DFT results

Q: What does harmonic transition-state theory on r²SCAN+rVV10//rev-vdW-DF2 give for Cl atom transfer from adsorbed Ti(CH3)Cl2 to the Si-terminated C54-TiSi2(111) surface, leaving Ti(CH3)Cl* (remark: the same calculation in rev-vdW-DF2 missed its lab check on barriers; a pose that displaces a surface atom is lower)?
A: The log10 of the forward rate coefficient in s⁻¹ at 200 °C is 9.5, the log10 of the forward rate coefficient in s⁻¹ at 300 °C is 10.1 and the log10 of the forward rate coefficient in s⁻¹ at 400 °C is 10.5.

Q: What does harmonic transition-state theory on r²SCAN+rVV10//rev-vdW-DF2 give for the breakup of an adsorbed P2 molecule into 2 surface-bound phosphorus atoms on the Si-terminated (011) face of PtSi (unit cell edges b < a < c) (remark: the same calculation in rev-vdW-DF2 missed its lab check on barriers)?
A: The log10 of the forward rate coefficient in s⁻¹ at 200 °C is 3.7, the log10 of the forward rate coefficient in s⁻¹ at 300 °C is 5.4, the log10 of the forward rate coefficient in s⁻¹ at 400 °C is 6.5 and the log10 of the reverse rate constant in s⁻¹ at 300 °C, per site at unit coverages is 12.5.

Q: What does harmonic transition-state theory on optB88-vdW//rev-vdW-DF2 give for the surface step CHCHCHCHC* + O* → CCHCHCHC* + OH* on the (10-15) face of ruthenium (remark: the same calculation in rev-vdW-DF2 missed its lab check on barriers)?
A: The log10 of the forward reaction rate per site in s⁻¹ at unit coverages and 200 °C is -1.9, the log10 of the forward reaction rate per site in s⁻¹ at unit coverages and 300 °C is 0.7, the log10 of the forward reaction rate per site in s⁻¹ at unit coverages and 400 °C is 2.5 and the log10 of the reverse rate constant in s⁻¹ at 300 °C, per site at unit coverages is -2.7.

Task: estimate the harmonic transition-state theory on RPBE//rev-vdW-DF2 result for the reaction CH* → C* + H* on Ru/Si-terminated CsCl-type RuSi(110) (remark: the surface itself rearranges).
Answer: log10 of the forward rate coefficient in s⁻¹ at 200 °C 1.8, log10 of the forward rate coefficient in s⁻¹ at 300 °C 3.8, log10 of the forward rate coefficient in s⁻¹ at 400 °C 5.2 and log10 of the reverse rate constant in s⁻¹ at 300 °C, per site at unit coverages 8.0

Task: estimate the harmonic transition-state theory on rev-vdW-DF2 result for F atom transfer from adsorbed SiF3I to the Si-terminated (112) surface of tetragonal MoSi2, leaving SiF2I* (remark: this method missed its lab check on barriers; only an estimate, as no saddle converged).
Answer: log10 of the forward rate coefficient in s⁻¹ at 200 °C 4.7, log10 of the forward rate coefficient in s⁻¹ at 300 °C 6.0, log10 of the forward rate coefficient in s⁻¹ at 400 °C 6.9, log10 of the reverse rate constant in s⁻¹ at 300 °C, per site at unit coverages -3.5 and common logarithm of the reaction probability per molecule striking the surface from the gas at 300 °C -7.3

Q: What does harmonic transition-state theory on RPBE//rev-vdW-DF2 give for the reaction MoO2Br* → MoOBr* + O* on Mo(110) (remark: the saddle has no imaginary mode on a rigid slab; the saddle is mainly another motion than the bond's breaking)?
A: The log10 of the forward rate coefficient in s⁻¹ at 200 °C is 8.5, the log10 of the forward rate coefficient in s⁻¹ at 300 °C is 9.1, the log10 of the forward rate coefficient in s⁻¹ at 400 °C is 9.6 and the log10 of the reverse rate constant in s⁻¹ at 300 °C, per site at unit coverages is 3.1.

Task: estimate the harmonic transition-state theory on optB88-vdW//rev-vdW-DF2 result for the surface reaction CH3O_ads → HCHO_ads + H_ads on CoAl(110), Al/Co termination (remark: the same calculation in rev-vdW-DF2 missed its lab check on barriers).
Answer: log10 of the forward rate coefficient in s⁻¹ at 200 °C 4.7, log10 of the forward rate coefficient in s⁻¹ at 300 °C 6.1, log10 of the forward rate coefficient in s⁻¹ at 400 °C 7.1 and log10 of the reverse rate constant in s⁻¹ at 300 °C, per site at unit coverages 5.2

Task: estimate the harmonic transition-state theory on optB88-vdW//rev-vdW-DF2 result for CFC(O)O(ads) → CC(O)O(ads) + F(ads) on the Ir(111) surface (remark: the same calculation in rev-vdW-DF2 missed its lab check on barriers).
Answer: log10 of the forward rate coefficient in s⁻¹ at 200 °C 7.5, log10 of the forward rate coefficient in s⁻¹ at 300 °C 8.5, log10 of the forward rate coefficient in s⁻¹ at 400 °C 9.2 and log10 of the reverse rate constant in s⁻¹ at 300 °C, per site at unit coverages 7.5

Task: estimate the harmonic transition-state theory on rev-vdW-DF2 result for the step Al(acac)I_ads → Al(acac)_ads + I_ads on the Al/Ni-terminated NiAl(110) slab (acac: acetylacetonate) (remark: this method missed its lab check on barriers; the saddle has no imaginary mode on a rigid slab; an earlier saddle may be higher).
Answer: log10 of the forward rate coefficient in s⁻¹ at 200 °C 10.1, log10 of the forward rate coefficient in s⁻¹ at 300 °C 10.6, log10 of the forward rate coefficient in s⁻¹ at 400 °C 10.9 and log10 of the reverse rate constant in s⁻¹ at 300 °C, per site at unit coverages 10.9

Q: What does harmonic transition-state theory on optB88-vdW//rev-vdW-DF2 give for the reaction of adsorbed N2H4 with adsorbed Br to form adsorbed NH2NH and HBr on the N-terminated (10-11) surface of ε-TaN (remark: the same calculation in rev-vdW-DF2 missed its lab check on barriers)?
A: The log10 of the forward reaction rate per site in s⁻¹ at unit coverages and 200 °C is -4.9, the log10 of the forward reaction rate per site in s⁻¹ at unit coverages and 300 °C is -1.7, the log10 of the forward reaction rate per site in s⁻¹ at unit coverages and 400 °C is 0.6 and the log10 of the reverse rate constant in s⁻¹ at 300 °C, per site at unit coverages is 7.9.

Q: What does harmonic transition-state theory on optB88-vdW//rev-vdW-DF2 give for N–O bond cleavage in adsorbed NO, leaving N* and O*, on CoSi2(111) with Si termination (remark: the same calculation in rev-vdW-DF2 missed its lab check on barriers)?
A: The log10 of the forward rate coefficient in s⁻¹ at 200 °C is 8.5, the log10 of the forward rate coefficient in s⁻¹ at 300 °C is 9.3 and the log10 of the forward rate coefficient in s⁻¹ at 400 °C is 9.9.

Task: estimate the harmonic transition-state theory on RPBE//rev-vdW-DF2 result for the dissociation of adsorbed CHCHC into adsorbed CCHC and H on N-precovered Rh(111) (4.0 N atoms per nm²) (1.01 nm² of surface per periodic cell) (remark: the layer rearranges into a higher form than its reference, and a lower one may exist).
Answer: log10 of the forward rate coefficient in s⁻¹ at 200 °C 4.2, log10 of the forward rate coefficient in s⁻¹ at 300 °C 5.7, log10 of the forward rate coefficient in s⁻¹ at 400 °C 6.9 and log10 of the reverse rate constant in s⁻¹ at 300 °C, per site at unit coverages 9.9